Calculated properties

r2SCAN meta-GGA gives MgZr3N4 (magnesium zirconium nitride) in Pm-3m (face: (1 1 1), rich: N) a surface energy of the lowest termination of (111) at the N-rich limit of 2.06 J/m² and a work function of the lowest termination of (111) at the N-rich limit of 3.58 eV.